{"compound": "NpSn3", "space_group": "P4/mmm", "system": "(100) biaxial strain, ε = +1%", "method": "MGGAC", "DOS near EF (about ±0.4 eV) [states/eV per atom]": 0.492, "largest local spin magnetic moment μ_spin [μ_B]": 3.809, "lab value": "unstrained NpSn3 (AuCu3 type, Pm-3m): ordered moment = 0.3 μB (for Np, Mössbauer resonance)"}
{"compound": "In5Ir2", "space_group": "C2/c", "method": "HSE12s", "DOS near EF (about ±0.4 eV) [states/eV per atom]": 0.222}
{"compound": "C2O6P2Te2", "space_group": "C2/c", "system": "P = 6 GPa", "method": "HSE06+D3(BJ)", "DOS near EF (about ±0.4 eV) [states/eV per atom]": 0.085}
{"compound": "MoSe2 (molybdenum diselenide)", "space_group": "Pa-3", "method": "r2SCAN+SOC", "DOS near EF (about ±0.4 eV) [states/eV per atom]": 0.173, "largest local spin magnetic moment μ_spin [μ_B]": 2.079, "maximum absolute m_orb over all atomic sites [μ_B]": 0.017}
{"compound": "Nb2ReS8V", "space_group": "Imm2", "method": "rVV10", "DOS near EF (about ±0.4 eV) [states/eV per atom]": 0.411, "isotropic shear modulus μ (Hill approximation) [GPa]": 28.08, "E_Hill [GPa]": 71.99, "Poisson's ratio νH in the Hill approximation": 0.282}
{"compound": "C4SiTa2Zr4", "space_group": "C2/m", "system": "P = 2 GPa", "method": "optB88-vdW", "DOS near EF (about ±0.4 eV) [states/eV per atom]": 0.334}
{"compound": "LaMnP2Ru", "space_group": "C2", "method": "vdW-DF-C09", "DOS near EF (about ±0.4 eV) [states/eV per atom]": 0.672}
{"compound": "Al3O2SY9", "space_group": "P-3m1", "method": "AM05", "DOS near EF (about ±0.4 eV) [states/eV per atom]": 0.611}